Task: estimate the DFT-PBE result for the (101) surface of BaCu2As2 (I4/mmm) (11.8 Å film).
Answer: density of states within about 0.2 eV of the Fermi energy 0.444 states/eV per atom